Calculations on a (100) slab of PtSnTe in Pca21 (6.5 Å thin film) with r2SCAN+SOC yield a work function of 4.39 eV.